Calculated properties

At the DFT (PBEsol) level, α-PbO2-type TiO2 (under uniaxial strain of +1.6% in the [001] direction, other dimensions fixed) shows a hole conductivity effective mass (directional harmonic mean) of 1.386 m_0, a total energy per atom referenced to zero strain of 2.700 meV per atom and a σ (uniaxial, tension positive) of 5.833 GPa. When unstrained TiO2 (anatase, I41/amd) is measured, the hole mass is 0.8 m_e (298 K).
At the PET-MAD-S 1.6 (machine-learned potential) level, CdZn2O3 (cadmium zinc oxide) [Imm2] (remark: without LO-TO splitting) shows an ω_max(Γ) of 543 cm⁻¹.
According to DFT-LDA, cubic BaTiO3 [Pm-3m] (remark: doubtful: it includes the strain energy of another functional's geometry) has a total-energy difference E − E_P4mm of -0.11 meV per atom.
According to DFT-LDA, Mo3CrN4 (molybdenum chromium nitride) [C2/m] (under 15 GPa) has a calculated energy gap of 0.00 eV.